Computed values

DFT (r2SCAN) predicts that Li₂ZrSiO₅ [P-1, triclinic] has a volume per atom of 11.5 A^3/atom.
DFT (PBE) predicts that Ta₂Ir₅Cu [P4/mmm, tetragonal] has a volume per atom of 14.9 A^3/atom.
DFT (PBE) gives Eu2CoSi3 [Fmmm] a volume per atom of 20.3 A^3/atom.
DFT (PBE) predicts that TiMnFe [Cmcm, orthorhombic] has a volume per atom of 12.5 A^3/atom.